Calculated properties

Calculations on ordered Hg0.6Zn0.4S [I-4m2] (+0.5% [001] uniaxial strain) with PBEsol yield a ΔE vs. the undeformed cell of 0.067 meV per atom and a uniaxial normal stress (compression negative) of 0.184 GPa. Calculations on CdPb5SeTe5 [P3m1] ((0001) plane strained biaxially by -2.4%, remaining dimensions unchanged) with HSE06 yield a conduction-band effective mass of 0.20 m_e.